Calculated properties

1. CaPt2O4 (P42/mmc): r2SCAN ratio of the second-largest to the largest principal plasma energy 1, ⟨ε_2^inter⟩ (λ = 800–2500 nm) 19.5, average C_abs/V of a small sphere in water (λ = 700–1350 nm) 12.7 μm² per μm³, average C_abs/V of a small sphere in water (λ = 400–700 nm) 34.6 μm² per μm³